Simulation summary

Within GGA-PBEsol, CsNO3 (cesium nitrate) in Pmmn, #59 is found to have a direction-averaged optical dielectric constant of 2.532 and a mean long-wavelength refractive index of 1.591. As measured, CsNO3 (hexagonal, P31) has a refractive index of 1.55. Within LDA, Rb2NaIrCl6 in Fm-3m, #225 (remark: doubtful) is found to have a direction-averaged optical dielectric constant of 3.278 and a mean long-wavelength refractive index of 1.811. Pb4ZnS4Se in R3m, #160 was studied in GGA-PBEsol (remark: doubtful), where its direction-averaged optical dielectric constant equals 7.953 and its mean long-wavelength refractive index equals 2.820. Within r2SCAN+D3(BJ), BaSr2Lu4O9 in R3, #146 is found to have a direction-averaged optical dielectric constant of 3.848, a mean long-wavelength refractive index of 1.962 and a ne − no of 0.029.